Computed values

| crystal | space group | system | experimental value | method | remark | result |
|---|---|---|---|---|---|---|
| PtPd₂Al | Fmmm | - | - | r²SCAN | - | length of lattice vector a 7.562 Å; b-axis lattice constant 7.721 Å; unit-cell edge length c 8.037 Å; mass density 12.31 g/cm^3; avg. NN distance r_NN 2.561 Å; distance from palladium to the closest atom in its first coordination shell 2.514 Å |
| Co₃Ni₇ | Amm2 | +1% uniaxial strain along [100] | - | PBEsol | - | volume per atom 10.4 Å3/atom |
| Cd₂Si₂PAs₃ | C2 | P1 order with 67% unlike pairs | - | GAM | doubtful: it includes the strain energy of another functional's geometry | energy relative to the C2 ordering -0.032 meV atom⁻¹ |
| TiS₂ | - | freestanding sheet, +1% biaxial strain in its plane | - | SevenNet-l3i5 (machine-learned potential) | - | strain energy 1.856 meV atom⁻¹; avg. in-plane σ_2D (tension > 0) 0.864 N/m |
| Pb₂CdBeSe₄ | P3m1 | - | - | r2SCAN+rVV10 | - | theoretical band-gap energy 0.70 eV |
| BeCuSn₂As₄ | I4̄ | - | - | PBEsol | - | volume per atom 22.7 Å3/atom |
| Li₅AgO₄ | C2/m | - | - | SCAN | - | energy at which optical absorption first reaches 10 per micrometre 2.358 eV; reflectance R at λ = 589 nm 21.10 %; optical constant n at 589 nm 2.698; k at 589 nm 0.055; optical constant n at 193 nm 1.444; k at 193 nm 0.797 |
| RhGe | P63mc | - | RhGe (orthorhombic, Pnma): density = 9.7 g/cm³ | r²SCAN | - | mass density 7.142 g/cm^3; avg. NN distance r_NN 2.364 Å; length of lattice vector a 3.852 Å; unit-cell edge length c 6.351 Å; smallest separation between any rhodium atom and another atom 2.364 Å |
| Mn3Ni2 | P4/mmm | - | - | BEEF-vdW | doubtful | magnetic moment per atom 1.87 μB per atom |
| ZnPbHg₆Se₈ | Pm | - | - | PBEsol | - | volume per atom 29.1 Å3/atom |
| Cu8Ge | I4/mmm | -0.5% biaxial strain in the (001) plane | - | PBEsol | - | volume per atom 11.8 Å3/atom |
| CaP₄ | P2₁/c | - | - | HSE06 | - | theoretical band-gap energy 1.12 eV |